DFT results

compound	space group	case	method	remark	result
Nb3Al	Pm-3n, cubic	freestanding [100]-oriented nanowire, 1.02 nm in diameter,, periodic Al6Nb18 cell of 24 atoms, current parallel to the wire, at 300 K	DFT-r2SCAN	not checked against measurements; magnetic here, unlike the bulk, perhaps spuriously	ballistic conductance (Fermi level shifted by -0.2 eV) 3.26 G₀; ballistic conductance (Fermi level shifted by -0.1 eV) 3.90 G₀; ballistic conductance (Fermi level shifted by +0.1 eV) 2.61 G₀; ballistic conductance (Fermi level shifted by +0.2 eV) 3.55 G₀
Co	Fm-3m, cubic	freestanding [110]-oriented nanowire, 0.87 nm in diameter,, longitudinal transport at 300 K, 14 atoms per period	RPBE on rescaled PBEsol geometries	not checked against measurements; a lower magnetic state may have been missed	ballistic conductance 10.6 G₀; ballistic conductance per cross-sectional area 1.31 ×10¹⁵ S/m²; ratio to the bulk's ballistic conductance per area 0.824; ratio to the bulk's conductivity (at the same constant relaxation time) 0.958; share of the ballistic conductance in the majority spin channel 47 %
TaSi2	P6222	free-standing 0.59 nm diameter [2-1-10] nanowire, 9 atoms per repeat, as Ta3Si6, 300 K, current along the wire	PBEsol on rescaled r²SCAN geometries	not checked against measurements; partly reconstructed from the ideal cut	ballistic conductance 1.01 G₀; ballistic conductance per cross-sectional area 0.290 ×10¹⁵ S/m²; ratio to the bulk's ballistic conductance per area 0.776; ratio to the bulk's conductivity (at the same constant relaxation time) 1.00
CoAl	Pm-3m, cubic	freestanding [110]-oriented nanowire, 1.74 nm in diameter,, periodic Al42Co42 cell of 84 atoms, current parallel to the wire, at 300 K	RPBE on rescaled PBEsol geometries	not checked against measurements	ballistic conductance 9.76 G₀; ballistic conductance per cross-sectional area 0.309 ×10¹⁵ S/m²; ratio to the bulk's ballistic conductance per area 0.737; ratio to the bulk's conductivity (at the same constant relaxation time) 0.280; share of the ballistic conductance in the majority spin channel 48 %
Al3Hf	I4/mmm, tetragonal	freestanding [001]-oriented nanowire, 0.63 nm in diameter,, D0₂₂ phase, 16 atoms per 1D cell, Al12Hf4, 300 K, j ∥ wire axis	PBEsol on rescaled r²SCAN geometries	not checked against measurements; partly reconstructed from the ideal cut	ballistic conductance (Fermi level shifted by -0.2 eV) 1.40 G₀; ballistic conductance (Fermi level shifted by -0.1 eV) 1.28 G₀; ballistic conductance (Fermi level shifted by +0.1 eV) 1.07 G₀; ballistic conductance (Fermi level shifted by +0.2 eV) 1.18 G₀
Pd2Si	P-62m, hexagonal	freestanding [0001]-oriented nanowire, 1.24 nm in diameter,, periodic Pd20Si10 cell of 30 atoms, current parallel to the wire, at 300 K	PBEsol + non-self-consistent spin-orbit coupling on rescaled r²SCAN geometries	not checked against measurements	ballistic conductance 4.52 G₀; ballistic conductance per cross-sectional area 0.293 ×10¹⁵ S/m²; ratio to the bulk's ballistic conductance per area 0.616; ratio to the bulk's conductivity (at the same constant relaxation time) 0.361
Ni2Si	Pnma, orthorhombic	freestanding [100]-oriented nanowire, 0.64 nm in diameter,, periodic Ni10Si5 cell of 15 atoms, current parallel to the wire, at 300 K	PBEsol on rescaled r²SCAN geometries	not checked against measurements; partly reconstructed from the ideal cut; functionals differ widely on its moments	ballistic conductance 2.19 G₀; ballistic conductance per cross-sectional area 0.525 ×10¹⁵ S/m²; ratio to the bulk's ballistic conductance per area 0.765; ratio to the bulk's conductivity (at the same constant relaxation time) 0.373
CoSi	P213, cubic	freestanding [111]-oriented nanowire, 1.32 nm in diameter,, periodic Co49Si49 cell of 98 atoms, current parallel to the wire, at 300 K	DFT-r2SCAN	not checked against measurements; magnetic here, unlike the bulk, perhaps spuriously; very sensitive to the Fermi level	ballistic conductance (Fermi level shifted by -0.2 eV) 3.31 G₀; ballistic conductance (Fermi level shifted by -0.1 eV) 2.16 G₀; ballistic conductance (Fermi level shifted by +0.1 eV) 3.16 G₀; ballistic conductance (Fermi level shifted by +0.2 eV) 3.81 G₀
PdSi	Pnma, orthorhombic	freestanding [001]-oriented nanowire, 0.43 nm in diameter,, periodic Pd3Si3 cell of 6 atoms, current parallel to the wire, at 300 K	DFT-r2SCAN	not checked against measurements; partly reconstructed from the ideal cut; gapped, so only thermal carriers conduct and the value is very unsure	ballistic conductance 0.000 G₀; ballistic conductance per cross-sectional area 0.000 ×10¹⁵ S/m²; ratio to the bulk's ballistic conductance per area 0.000; ratio to the bulk's conductivity (at the same constant relaxation time) 0.000
PtAl2	Fm-3m, cubic	freestanding [110]-oriented nanowire, 0.76 nm in diameter,, periodic Al7Pt4 cell of 11 atoms, current parallel to the wire, at 300 K	DFT-r2SCAN	not checked against measurements; magnetic here, unlike the bulk, perhaps spuriously; another spin state competes	ballistic conductance 3.00 G₀; ballistic conductance per cross-sectional area 0.516 ×10¹⁵ S/m²; ratio to the bulk's ballistic conductance per area 0.579; ratio to the bulk's conductivity (at the same constant relaxation time) 0.299; share of the ballistic conductance in the majority spin channel 65 %
Re	P63/mmc, hexagonal	freestanding [0001]-oriented nanowire, 0.65 nm in diameter,, longitudinal transport at 300 K, 10 atoms per period	RPBE on rescaled r²SCAN geometries	not checked against measurements	ballistic conductance 6.01 G₀; ballistic conductance per cross-sectional area 1.39 ×10¹⁵ S/m²; ratio to the bulk's ballistic conductance per area 0.932; ratio to the bulk's conductivity (at the same constant relaxation time) 0.723
HfN	Fm-3m, cubic	freestanding [110]-oriented nanowire, 1.05 nm in diameter,, periodic Hf12N12 cell of 24 atoms, current parallel to the wire, at 300 K	RPBE on rescaled r²SCAN geometries	not checked against measurements	ballistic conductance (Fermi level shifted by -0.2 eV) 4.88 G₀; ballistic conductance (Fermi level shifted by -0.1 eV) 4.91 G₀; ballistic conductance (Fermi level shifted by +0.1 eV) 4.72 G₀; ballistic conductance (Fermi level shifted by +0.2 eV) 4.75 G₀